Computed values

According to PBEsol+DMFT, hexagonal Ti3Pd3GeSi2 (space group P-62m) has a maximum long-time d-shell magnetic moment in the paramagnetic phase of 0.141 μ_B, a maximum equal-time d-shell moment of 1.635 μ_B and an effective mass enhancement of 1.188. At the PBEsol+DMFT level, VPb2I6 (space group C2/m) shows a maximum long-time d-shell magnetic moment in the paramagnetic phase of 3.010 μ_B and a maximum equal-time d-shell moment of 3.090 μ_B.